Calculations on monoclinic W3RhP2 in P21/m, No. 11 with r2SCAN+rVV10 yield an energy of formation of -0.21 eV per atom. With DFT-r2SCAN, we obtain for CaC2 in P2 an energy of formation of -0.08 eV per atom. As measured, CaC2 (C11, I4/mmm) has a formation enthalpy of -59.8 kJ/mol (298 K). With DFT-r2SCAN, we obtain for Hf2GeN4 in Pbam an energy of formation of -1.15 eV per atom. Calculations on rhombohedral Bi3Te4 in R-3m, No. 166 with r2SCAN+rVV10 yield an energy of formation of -0.19 eV per atom.